| crystal | case | functional | remark | result |
|---|---|---|---|---|
| H interstitial defect in a low-density amorphous InGaZnO₄ network (4.75 g cm⁻³) | Fermi level at the conduction band minimum, against ½H2 | HSE06 (relaxed in HSE06) | a learned potential made the glass; not checked against measurements; some of its traps are shallow in r2SCAN, and may ionise in a larger cell | SD of E_form over sites (charge state -1) 0.35 eV |
| O interstitial in amorphous In-Ga-Zn-O (In:Ga:Zn = 1:4:1) | Fermi level at the conduction band minimum, against ½O2 | DD-PBE0 | a learned potential made the glass; not checked against measurements, and a related check on crystals missed | SD of E_form over sites (charge state 0) 0.33 eV; SD of E_form over sites (charge state -2) 0.46 eV |
| Cl_i in a-In-Ga-O (In:Ga = 3:1) | Fermi level at the conduction band minimum, against ½Cl2 | r²SCAN | a learned potential made the glass; not checked against measurements | SD of E_form over sites (charge state -1) 0.21 eV |
| substitutional fluorine impurity (F_O) in an amorphous oxide of In and Zn in the atomic ratio 1:2 | Fermi level at the conduction band minimum, against ½F2 and ½O2 | DD-PBE0 | a learned potential made the glass; not checked against measurements; some sites trap no further electrons | SD of E_form over sites (charge state +1) 0.29 eV |
| Cl_i in a-In-Ga-O (In:Ga = 1:2) | Fermi level at the conduction band minimum, against ½Cl2 | DD-PBE0 | a learned potential made the glass; not checked against measurements | SD of E_form over sites (charge state -1) 0.17 eV |
| substitutional Cl at the O site in a-InGaZnO with In:Ga:Zn = 5:1:6 | Fermi level at the conduction band minimum, against ½Cl2 and ½O2 | r²SCAN | a learned potential made the glass; not checked against measurements; some sites trap no further electrons | SD of E_form over sites (charge state +1) 0.35 eV |
| Cl on O's site in amorphous In-Ga-Zn oxide (In:Ga:Zn = 2:2:1) | Fermi level at the conduction band minimum, against ½Cl2 and ½O2 | HSE06 | a learned potential made the glass; not checked against measurements; some of its traps are shallow in r2SCAN, and may ionise in a larger cell | SD of E_form over sites (charge state -1) 0.66 eV |
| substitutional F at the O site in a-InGaZnO with In:Ga:Zn = 3:1:2 | Fermi level at the conduction band minimum, against ½F2 and ½O2 | HISS | a learned potential made the glass; not checked against measurements; some sites trap no further electrons | SD of E_form over sites (charge state +1) 0.39 eV |
| vacant O site in amorphous In–Ga–Zn oxide (In:Ga:Zn = 1:3:6) | Fermi level at the conduction band minimum, against ½O2 | HSE06 (relaxed in HSE06) | a learned potential made the glass; not checked against measurements | SD of E_form over sites (charge state +2) 0.68 eV |
| one H sitting in an O vacancy of amorphous In-Zn oxide having In:Zn = 2:1 | Fermi level at the conduction band minimum, against ½O2 and ½H2 | r²SCAN | a learned potential made the glass; not checked against measurements; some of its traps are shallow in r2SCAN, and may ionise in a larger cell | SD of E_form over sites (charge state -1) 0.68 eV |
| N on O's site in amorphous Ga2O3 | Fermi level at the conduction band minimum, against ½N2 and ½O2 | HSE06 | a learned potential made the glass; not checked against measurements, and a related check on crystals missed | SD of E_form over sites (charge state +1) 0.41 eV; SD of E_form over sites (charge state -1) 0.30 eV |
| substitutional F at the O site in a-InGaZnO with In:Ga:Zn = 4:1:1 | Fermi level at the conduction band minimum, against ½F2 and ½O2 | DD-PBE0 | a learned potential made the glass; not checked against measurements; the sites that gave a value needn't be typical; some sites trap no further electrons; some of its traps are shallow in r2SCAN, and may ionise in a larger cell | SD of E_form over sites (charge state -1) 0.75 eV |
| one H atom captured in an O vacancy in a-InGaZnO_x (In:Ga:Zn = 2:1:2) | Fermi level at the conduction band minimum, against ½O2 and ½H2 | HSE06 | a learned potential made the glass; not checked against measurements; some of its traps are shallow in r2SCAN, and may ionise in a larger cell | SD of E_form over sites (charge state -1) 0.49 eV |
| substitutional Cl at the O site in a-InGaZnO with In:Ga:Zn = 2:1:1 | Fermi level at the conduction band minimum, against ½Cl2 and ½O2 | r²SCAN | a learned potential made the glass; not checked against measurements; some of its traps are shallow in r2SCAN, and may ionise in a larger cell | SD of E_form over sites (charge state -1) 0.57 eV |
| one H atom captured in an O vacancy in a-InGaZnO_x (In:Ga:Zn = 1:2:1) | Fermi level at the conduction band minimum, against ½O2 and ½H2 | HSE06 | a learned potential made the glass; not checked against measurements | SD of E_form over sites (charge state +1) 0.32 eV |
| F interstitial in amorphous In-Ga-Zn-O (In:Ga:Zn = 3:2:1) | Fermi level at the conduction band minimum, against ½F2 | HISS | a learned potential made the glass; not checked against measurements | SD of E_form over sites (charge state -1) 0.30 eV |
| N on O's site in amorphous In-Zn oxide (In:Zn = 1:1) | Fermi level at the conduction band minimum, against ½N2 and ½O2 | HISS | a learned potential made the glass; not checked against measurements, and a related check on crystals missed | SD of E_form over sites (charge state +1) 0.56 eV; SD of E_form over sites (charge state -1) 0.19 eV |
| one H sitting in an O vacancy of amorphous Ga-Zn oxide having Ga:Zn = 2:1 | Fermi level at the conduction band minimum, against ½O2 and ½H2 | HSE06 | a learned potential made the glass; not checked against measurements | SD of E_form over sites (charge state +1) 0.46 eV |
| substitutional F at the O site in a-InGaZnO with In:Ga:Zn = 3:1:1 | Fermi level at the conduction band minimum, against ½F2 and ½O2 | HSE06 (relaxed in HSE06) | a learned potential made the glass; not checked against measurements; some sites trap no further electrons | SD of E_form over sites (charge state +1) 0.36 eV |
| vacant O site in amorphous In–Ga–Zn oxide (In:Ga:Zn = 1:1:4) | Fermi level at the conduction band minimum, against ½O2 | HSE06 (relaxed in HSE06) | a learned potential made the glass; not checked against measurements; some of its traps are shallow in r2SCAN, and may ionise in a larger cell | SD of E_form over sites (charge state 0) 0.35 eV |
| F interstitial in amorphous In-Ga-Zn-O (In:Ga:Zn = 10:1:1) | Fermi level at the conduction band minimum, against ½F2 | HSE06 | a learned potential made the glass; not checked against measurements | SD of E_form over sites (charge state -1) 0.34 eV |
| substitutional nitrogen impurity (N_O) in an amorphous oxide of Ga and Zn in the atomic ratio 1:5 | Fermi level at the conduction band minimum, against ½N2 and ½O2 | r²SCAN | a learned potential made the glass; not checked against measurements, and a related check on crystals missed | SD of E_form over sites (charge state +1) 0.57 eV; SD of E_form over sites (charge state -1) 0.27 eV |
| N on O's site in amorphous In2O3 | Fermi level at the conduction band minimum, against ½N2 and ½O2 | HISS | a learned potential made the glass; not checked against measurements, and a related check on crystals missed; a single hole may be bound too weakly | SD of E_form over sites (charge state 0) 0.33 eV |
| V_O defect in amorphous Ga-Zn oxide, Ga/Zn = 1/2 | Fermi level at the conduction band minimum, against ½O2 | HSE06 | a learned potential made the glass; not checked against measurements | SD of E_form over sites (charge state +2) 0.54 eV; SD of E_form over sites (charge state 0) 0.32 eV |
| an O vacancy holding two H in amorphous Ga-Zn oxide (Ga:Zn = 1:1) | Fermi level at the conduction band minimum, against ½O2 and ½H2 | DD-PBE0 | a learned potential made the glass; not checked against measurements | SD of E_form over sites (charge state +2) 0.57 eV; SD of E_form over sites (charge state 0) 0.41 eV |
| an O vacancy in amorphous In-Zn oxide (In:Zn = 1:3) | Fermi level at the conduction band minimum, against ½O2 | HISS | a learned potential made the glass; not checked against measurements; some of its traps are shallow in r2SCAN, and may ionise in a larger cell | SD of E_form over sites (charge state 0) 0.35 eV |
| vacant O site in amorphous In–Ga–Zn oxide (In:Ga:Zn = 4:2:3) | Fermi level at the conduction band minimum, against ½O2 | DD-PBE0 | a learned potential made the glass; not checked against measurements; some of its traps are shallow in r2SCAN, and may ionise in a larger cell | SD of E_form over sites (charge state 0) 0.34 eV |
| an O vacancy in amorphous In-Ga-Zn oxide (In:Ga:Zn = 2:3:1) | Fermi level at the conduction band minimum, against ½O2 | HISS | a learned potential made the glass; not checked against measurements; some of its traps are shallow in r2SCAN, and may ionise in a larger cell | SD of E_form over sites (charge state 0) 0.51 eV |
| H_i in a-In-Ga-O (In:Ga = 1:1) | Fermi level at the conduction band minimum, against ½H2 | HSE06 | a learned potential made the glass; not checked against measurements; some of its traps are shallow in r2SCAN, and may ionise in a larger cell | SD of E_form over sites (charge state -1) 0.40 eV |